Calculated properties

formula & case & functional & remark & result \\
\hline
pyridine adsorbed on the pristine IrO$_{2}$(110) facet & 0.83 intact molecules per nm² & vdW-DF2 & the same calculation in r2SCAN+rVV10 missed its lab check; the thin slab distorts & adsorption energy, defined as E(adsorbate/surface) − E(surface) − E(free adsorbate) -2.32 eV \\
Si$_{2}$Cl$_{6}$ adsorbed on Ni-terminated δ-Ni$_{2}$Si(100) (axes b < a < c) precovered with 3.8 CO per nm² & A = 1.05 nm² & rev-vdW-DF2 & this method missed its lab check on clean surfaces & energy of adsorption (negative = exothermic) -0.65 eV \\